DFT results

Crystal  Space group  Theory  Calculated band gap [eV]
Ag₁₆In₁₅CmSe₁₆S₁₆  P2  HSE  1.34
NbTeSI₂  P-1  r2SCAN+rVV10  1.10
LaGa3Te6  I4/mcm  r2SCAN+rVV10  0.00
UAl4C4  I4/m  r²SCAN  0.28
Ti₄Ge₂N₃  P6₃/mmc  r²SCAN  0.00
BiSc₂SbO₈  Imm2  an optimally tuned hybrid with spin-orbit coupling  2.47
K₂MgSiS₄  I-42m  HSE  4.87
Cu2Al2Si5Se6S4  C2  HSE  2.35
Ga₂Si₃O₉  P-1  DD-r2SCANH with spin-orbit coupling  7.43
InNbMoO7  P21/m  DD-r2SCANH with spin-orbit coupling  4.33
TiSnF6  Fm-3m  HSE  3.92
Cu₃HfTa₃O₁₁  R-3c  r2SCAN+U  2.38
SrCa3O4  Pm-3m  HSE  5.02
Ca7La16BeSn8O48  R3  HSE  5.61
LiSrP  P4/nmm  HSE  1.53
MgGa₂SiN₄  I-42m  r2SCAN+rVV10  3.32